Computed values

formula, space group, theory, remark, calculated energy gap [eV]
La2CuScO6, P21/c, HSE06 hybrid DFT, -, 2.71
SrNb₂Se₄, No. 57, r2SCAN+rVV10, -, 0.71
Cs₃ZnCl₅, No. 140, HSE06 hybrid DFT, -, 5.79
Li3MgCd2Te3Br3, Pmn21, evGW0, -, 2.98
Bi₂CdO₆, No. 150, HSE06 hybrid DFT, -, 0.91
NaLiSc2Te4, R-3m, HSE06 hybrid DFT, -, 1.30
Cs2Ba4Sc20Hf2Ge6N17, Immm, r2SCAN meta-GGA, -, 0.00
Mo₁₅Se₁₉, No. 176, HSE06 hybrid DFT, -, 0.00
Sr2ZrTiN4, P4/nmm, HSEsol, -, 1.65
Ba₄ZrTi₃O₁₂, No. 107, HSE06 hybrid DFT, -, 3.54
K₃Sr₁₆Sm₅SbAsS₂₂, No. 8, HSE06 hybrid DFT, 4f levels left out, 1.96
ZrAsN, No. 63, HSE06 hybrid DFT, -, 0.00
GdScAl₂O₆, No. 26, r2SCAN meta-GGA, -, 4.86
Zn5Te4Se, C2, HSE06 hybrid DFT, -, 2.14
TlBi₇In₃IrTa₄O₂₈, No. 1, HSE06 hybrid DFT, -, 1.53
SrCaCuSF₃, No. 129, r2SCAN meta-GGA, -, 1.99
BiSc(BO₃)₂, No. 148, HSE06 hybrid DFT, -, 5.11
KMg₂HTe₂, No. 123, r2SCAN+rVV10, -, 2.16
Gd₆O(CO₃)₆(OH)₄, No. 143, HSE06 hybrid DFT, -, 6.14
half-Heusler titanium cobalt antimonide, No. 216, r2SCAN+rVV10, -, 1.21
CdZnO2, Pna21, r2SCAN+rVV10, -, 0.43
Cs₂GeAs₂, No. 72, HSE06 hybrid DFT, -, 1.61
Cs₄Zn₃F₁₀, No. 64, r2SCAN meta-GGA, -, 5.60
NiBe₁₆Si₁₆As₃₂, No. 1, r2SCAN meta-GGA, -, 0.86